First-principles data

Within LDA, the neutral O vacancy (site 3 of 6) in La3YO6 (space group P3m1) (30-atom cell, from the pure elements) (remark: doubtful: it includes the strain energy of another functional's geometry) is found to have an energy of formation of 6.4 eV.
A substitutional Zn impurity at the Ag site in ordered AgCl0.5Br0.5 (space group R-3m) (under -1.5% of biaxial strain in the (0001) plane ({111} on the underlying cubic axes), 25% Zn) was studied in PBE (remark: doubtful), where its total magnetization of the cell equals 0.213 μ_B and its largest local magnetic moment (spin contribution) equals 0.078 μ_B.
C15 SrPt2 was studied in r2SCAN+rVV10, where its average DOS within approximately ±0.4 eV of the Fermi level equals 0.533 states/eV per atom.
Na2PdI2Br4 (space group I4/mmm) was studied in LDA, where its highest Gamma-point phonon wavenumber of the calculated cell equals 272.0 cm⁻¹.